DFT results

Q: What does r2SCAN give for WTa₂SiC₄ (No. 156) (+1.6% equibiaxial strain in (0001), other strain components zero)?
A: The mean distance to the nearest neighbour is 1.996 Å, the shortest distance from C to its first shell of neighbours is 1.928 Å and the longest distance from C to its first shell of neighbours is 2.178 Å.